DFT results

Within rev-vdW-DF2, SiH2* on W(110) (remark: this method missed its lab check) is found to have a formation energy relative to SiH4(g) and H2(g) of -1.97 eV.

Within rev-vdW-DF2, Mo(PF2)2(PF3)* on Mo(110) (remark: this method missed its lab check; a ligand is bound by another atom than usual; some starts fell apart, so it may be short-lived) is found to have a formation energy (reference phases: Mo(s), HF(g), PH3(g), H2(g)) of -7.47 eV.

SiH2OH adsorbed on Mo/Si-terminated tetragonal MoSi2(110) was studied in r2SCAN+rVV10//rev-vdW-DF2 (remark: the same calculation in rev-vdW-DF2 missed its lab check), where its formation energy referenced to gas-phase H2O, SiH4 and H2 equals -1.91 eV.

the N-for-O substitution in amorphous In-Zn oxide with 2 In to every 1 Zn (O site with original O–In bond lengths of 2.07, 2.15, 2.23 and 2.52 Å, EF at the CBM, referenced to ½N2 and ½O2) was studied in r2SCAN (remark: a learned potential made the glass; not checked against measurements, and a related check on crystals missed; a single hole may be bound too weakly; one site in one model), where its formation energy of the defect in the 0 charge state equals 4.59 eV.

Within HSE06, O-vacancy defect near the interface of an amorphous SiO2 film on amorphous InGaZnO4 (at a depth of 2.2 Å in amorphous InGaZnO4 from interface 2, with 1 Ga and 2 Zn nearest neighbors, EF = E_VBM of a-InGaZnO4, relative to molecular O2) (remark: one site in one model; the defect moves or rebonds away from this site; not converged with the cell's size; an unsure charge correction; a lower structure may be missing; not checked against measurements) is found to have a formation energy, charge state +2 of -1.82 eV.

an O vacancy near the interface of HfO2 on SiO2 on Si(110) (2.9 Å into the amorphous HfO2 from interface 2, the first interface of SiO2 with HfO2, at a site bonded to 4 Hf, Fermi level at the VBM of Si, against O2 molecules) was studied in r2SCAN (remark: one site in one model; a nearby site is lower; a lower state of another sort isn't counted; not checked against measurements), where its formation energy, charge state +1 equals 5.79 eV and its formation energy, charge state 0 equals 6.63 eV.

Ni(CH3CH(CH3)NCHCHNC(CH3)CH3)(iPr-dad) adsorbed on Ni/Si-terminated NiSi(111) (iPr-dad: 1,4-diisopropyl-1,4-diazabutadiene) was studied in r2SCAN+rVV10//rev-vdW-DF2 (remark: the same calculation in rev-vdW-DF2 missed its lab check), where its formation energy (reference phases: Ni(s), CH4(g), NH3(g), H2(g)) equals 13.71 eV.

B2 adspecies on the Al termination of Al3Ti(110) was studied in r2SCAN+rVV10//rev-vdW-DF2 (remark: the same calculation in rev-vdW-DF2 missed its lab check), where its formation energy relative to BH3(g) and H2(g) equals -1.39 eV.

Ti(CH3)2Cp adsorbed on Si-terminated C54-TiSi2(111) was studied in r2SCAN+rVV10//rev-vdW-DF2 (remark: the same calculation in rev-vdW-DF2 missed its lab check; some starts fell apart, so it may be short-lived), where its formation energy relative to Ti(s), CH4(g) and H2(g) equals 6.03 eV.

Within RPBE//rev-vdW-DF2, SiCl3 adsorbed on Si-terminated Mo3Si(110) (remark: the same calculation in rev-vdW-DF2 missed its lab check) is found to have a formation energy referenced to gas-phase HCl, SiH4 and H2 of -2.56 eV.

Within rev-vdW-DF2, atomic H coadsorbed with 9.4 preadsorbed NH per nm² on Rh(211) (supercell area of 1.07 nm²) (remark: this method missed its lab check on clean surfaces) is found to have a reaction energy of formation from gaseous H2 of -0.36 eV and a change in adsorbate binding energy from the clean surface (positive = weakened, negative = strengthened) of 0.20 eV.

Within optB88-vdW//rev-vdW-DF2, Ru(tmm)(CO) adsorbed on Ru/Si-terminated CsCl-type RuSi(110) (tmm: trimethylenemethane) (remark: the same calculation in rev-vdW-DF2 missed its lab check) is found to have a formation energy (reference phases: Ru(s), CH4(g), H2O(g), H2(g)) of 5.05 eV.

Within HSE06 (relaxed in HSE06), Cl on O's site in amorphous In-Ga-Zn oxide (In:Ga:Zn = 2:1:2) (mean over sites, Fermi level at the conduction band minimum, against ½Cl2 and ½O2) (remark: a learned potential made the glass; not checked against measurements) is found to have a formation energy of the defect in the +1 charge state of 2.01 eV.

Within r2SCAN, interstitial H in non-crystalline In-Zn oxide of metal ratio In:Zn = 1:3 (site mean, EF set to the CBM, μ = ½E(H2)) (remark: a learned potential made the glass; not checked against measurements; some of its traps are shallow in r2SCAN, and may ionise in a larger cell) is found to have a formation energy of the defect in the -1 charge state of 1.28 eV and a defect formation energy for q = -1, with only the hydride counted at q = -1 of 1.49 eV.

SiH3SiH2(ads) on O-precovered Ru(0001) with an O areal density of 11.8 × 10^14 cm⁻² (supercell area of 1.02 nm²) was studied in RPBE//rev-vdW-DF2 (remark: the same calculation in rev-vdW-DF2 missed its lab check on clean surfaces), where its formation energy relative to SiH4(g) and H2(g) equals 0.07 eV.

Ti(CH3CH(CH2)CH3)CpCl2 adsorbed on Al-terminated γ-TiAl(110) was studied in RPBE//rev-vdW-DF2 (remark: the same calculation in rev-vdW-DF2 missed its lab check), where its formation energy (reference phases: Ti(s), CH4(g), HCl(g), H2(g)) equals 7.01 eV.

a single O2 molecule in an interstitial position in amorphous InGaZnO4 (EF at CBM, vs. O2(g), site bordering a void, molecular O2 with S = 1 for q = 0, one O without metal bonds, the other with O–Zn bond length 2.46 Å) was studied in HISS (remark: a learned potential made the glass; not checked against measurements, and a related check on crystals missed; without dispersion; one site in one model), where its formation energy of the defect in the 0 charge state equals 1.26 eV, its formation energy of the defect in the -1 charge state equals -0.51 eV and its formation energy of the defect in the -2 charge state equals -1.19 eV.

Within RPBE//rev-vdW-DF2, SiN(C(CH3)(NCH3))(CH3)* on Ir(111) (remark: the same calculation in rev-vdW-DF2 missed its lab check) is found to have a formation energy ΔEf with respect to gaseous CH4, NH3, SiH4 and H2 of 3.75 eV.

Within RPBE//rev-vdW-DF2, CH2CNC adspecies on the Al termination of RuAl(100) (remark: the same calculation in rev-vdW-DF2 missed its lab check) is found to have a formation energy referenced to gas-phase CH4, NH3 and H2 of 6.09 eV.

Within r2SCAN, the Cl-for-O substitution in amorphous In-Ga oxide with 3 In to every 1 Ga (average over sites, Fermi energy at the conduction band bottom, with respect to ½Cl2 and ½O2) (remark: a learned potential made the glass; not checked against measurements; the sites that gave a value needn't be typical; some sites trap no further electrons; some of its traps are shallow in r2SCAN, and may ionise in a larger cell) is found to have a formation energy of the defect in the -1 charge state of 3.83 eV.

Within rev-vdW-DF2, Ta(NH2)F3 on N-terminated ε-TaN(10-11) (remark: this method missed its lab check) is found to have a formation energy (reference phases: Ta(s), HF(g), NH3(g), H2(g)) of -7.19 eV.

Within HSE06, interstitial H in non-crystalline In-Zn oxide of metal ratio In:Zn = 1:5 (mean over 4 sites with 1 In + 1 Zn around the site, Fermi level at the conduction band minimum, against ½H2) (remark: a learned potential made the glass; not checked against measurements) is found to have a defect formation energy for q = -1, with only the hydride counted at q = -1 of 1.29 eV.

Within RPBE//rev-vdW-DF2, Al(CH2CHCH2) adsorbed on the Al/Rh-terminated RhAl(110) surface (remark: the same calculation in rev-vdW-DF2 missed its lab check) is found to have a formation energy relative to Al(s), CH4(g) and H2(g) of 2.47 eV.

O-vacancy defect near the interface of an amorphous HfO2 film on amorphous In3GaZn2O8 (at a depth of 2.5 Å in amorphous In3GaZn2O8 from interface 1, with 3 In and 1 Zn nearest neighbors, EF = E_VBM of a-In3GaZn2O8, relative to molecular O2) was studied in HSE06 (remark: one site in one model; a lower structure may be missing; not checked against measurements), where its formation energy, charge state +2 equals -1.21 eV.